a-Ga0.25Ge0.28Te0.14Se0.33 by r2SCAN with HSE06's shift (remark: a learned potential made the glass; this method failed a lab check: Tauc gap, between like materials) => theoretical optical gap E_opt from Tauc extrapolation 0.876 eV
a-Hf0.51Zr0.24La0.18Y0.07O1.88 by r2SCAN with HSE06's shift (remark: a learned potential made the glass) => theoretical optical gap E_opt from Tauc extrapolation 5.383 eV, index of refraction (n) for 633 nm light 2.096
a-Si0.6Y0.4O1.8 by r2SCAN with HSE06's shift (remark: a learned potential made the glass) => theoretical optical gap E_opt from Tauc extrapolation 6.388 eV, index of refraction (n) for 633 nm light 1.704
a-Si0.76B0.24O1.88 by r2SCAN with HSE06's shift (remark: a learned potential made the glass) => theoretical optical gap E_opt from Tauc extrapolation 8.233 eV, index of refraction (n) for 633 nm light 1.467